1. beta-Rb2C2O4: HSE06 energy of formation -1.6 eV per atom